DFT results

With r2SCAN+rVV10, we obtain for a tetragonal PbZr0.5Ti0.5O3(001) thin film (space group P4mm) with nickel (001) top and bottom electrodes shorted together (17 cation planes thick, ending in (Zr,Ti)O2, ordered alloy, fcc Ni strained to fit the film, abrupt single-domain model) (remark: not checked against measurements) a lower principal strain of the electrode to fit the film (positive if tensile) of 2.8 % and a higher principal strain of the electrode to fit the film (positive if tensile) of 2.8 %.